{"compound": "niobium vanadium molybdenum selenide (NbV2MoSe6)", "space_group": "R3", "method": "DFT-PBE", "remark": "doubtful: it includes the strain energy of another functional's geometry", "formation energy [eV per atom]": -0.54}